DFT results

We ran r2SCAN on Zr₂Co₃Ge₄(001) (space group Cmce, no. 64) and found that its surface energy σ is 1.70 J/m².
We ran r²SCAN+rVV10 on β-NaFeO2-type cadmium germanium nitride(210) and found that its surface energy σ is 1.79 J/m².
When the (221) surface of ZrB4 (space group P4/mbm) is calculated with r²SCAN+rVV10, the surface energy σ is 1.52 J/m².
When Ru₃AuAl₄(001) (space group Pmmm, no. 47) is calculated with r2SCAN, the surface energy σ is 2.01 J/m².
When Hg₄SeS₃(110) (space group Pmn2₁, no. 31) is calculated with r2SCAN, the surface energy σ is 0.15 J/m².
When Ti₂InC MAX phase(202̄1) is calculated with r²SCAN+rVV10, the surface energy σ is 2.22 J/m².
We ran r2SCAN on Co₄Al(121) (space group I4/m, no. 87) and found that its surface energy σ is 2.16 J/m².
When BaRh₂Ge₄S₆(001) (space group Pbca, no. 61) is calculated with r2SCAN, the surface energy σ is 0.72 J/m².
When BaBe₂N₂(103) (space group I4/mcm, no. 140) is calculated with r2SCAN, the surface energy σ is 0.96 J/m².
When CuMn₂O₅(101̄) (space group C2/c, no. 15) is calculated with r²SCAN+U+rVV10 (remark: perhaps lowered by a distortion), the surface energy σ is 1.52 J/m².
We ran r²SCAN+rVV10 on α-plumbic oxide(110) and found that its surface energy σ is 1.13 J/m².
We ran r2SCAN on LiPt₇(110) (space group Fm3̄m, no. 225) and found that its surface energy σ is 1.95 J/m².